Q: What does DFT-r2SCAN give for WSi₂ in I4/mmm, No. 139 (C11b structure, in tension along [110], other stresses relaxed)?
A: The distance between the W-Si neighbours that the load stretches most (at 0% tensile strain) is 2.610 Å, the distance between the W-Si neighbours that the load stretches most (at 1% tensile strain) is 2.629 Å, the distance between the W-Si neighbours that the load stretches most (at 2.5% tensile strain) is 2.657 Å, the distance between the W-Si neighbours that the load stretches most (at 5% tensile strain) is 2.705 Å, the distance between the W-Si neighbours that the load stretches most (at 7.5% tensile strain) is 2.754 Å and the distance between the W-Si neighbours that the load stretches most (at 10% tensile strain) is 2.803 Å.